DFT results

| formula | symmetry | functional | result |
|---|---|---|---|
| CeLaH2Se2 | P-6m2, No. 187 | r²SCAN | enthalpy of formation -1.7 eV per atom |
| Pd2P | Pnma, No. 62 | r²SCAN | enthalpy of formation -0.4 eV per atom |
| YbPdAuSi2 | I-4m2 | r²SCAN | enthalpy of formation -0.7 eV per atom |
| K2C4O2S2·2H2O | P21/c, No. 14 | r²SCAN + spin-orbit coupling | valence-band spin splitting 0.00 meV; linear-in-k valence-band spin-splitting parameter 0.00 eV Å; conduction-band spin splitting Δc 0.00 meV; conduction band spin splitting parameter αc 0.00 eV Å |